Formula  Symmetry  Method  Band-averaged optical absorption energy of the F centre calculated with TD-DFT [eV]  TDDFT transition energy of the lowest F-center sub-band [eV]  F-centre absorption band splitting by time-dependent density functional theory [eV]
Rb<sub>2</sub>KMg<sub>2</sub>F<sub>7</sub>  I4/mmm  TDDFT on the F centre (PBE0, in an embedded cluster)  3.46  3.42  0.14
wurtzite beryllium monosulfide  -  TDDFT on the F centre (PBE0, in an embedded cluster)  2.93  2.78  0.22
sodium monoxide (Na<sub>2</sub>O)  Fm-3m  TDDFT on the F centre (PBE0, in an embedded cluster)  3.22  3.22  0.00
cubic dilithium sulfide  -  TDDFT on the F centre (PBE0, in an embedded cluster)  2.96  2.96  0.00